With ωB97X-D3(BJ), we obtain for the SiH2(OCH3)2 + BH3 → SiH3OCH3 + BH2OCH3 ligand-exchange transition state in the gas phase (singlet-state reaction) a length of the forming B–O bond of 1.46 angstrom and a B–O Mayer bond order (forming bond) of 0.89.

Calculations on the first transition state in the aqueous cleavage of the B-O bond of B(OH)2-OSi(OH)3 (a cluster model of borosilicate glass) by water (4 further explicit waters, in pure water, associative path; at this point: B-O forms) with B3LYP-D4/C-PCM yield a boron–oxygen separation along the bond to the leaving group of 1.389 angstrom, a magnitude of the imaginary vibrational frequency of 219 1/cm, a length of the forming B–O bond of 2.053 angstrom and a ∠(forming bond, bond to LG) of 102 °.

Calculations on the first transition state in the aqueous cleavage of the B-O bond of B(OH)2-OSi(OH)3 (a cluster model of borosilicate glass) by OH⁻ (no further explicit waters, etchant at 1 mol/L, associative path; at this point: B-O forms and H transfer) with B3LYP-D4/C-PCM yield a boron–oxygen separation along the bond to the leaving group of 1.404 angstrom, a magnitude of the imaginary vibrational frequency of 254 1/cm, a length of the forming B–O bond of 1.932 angstrom and a ∠(forming bond, bond to LG) of 99 °.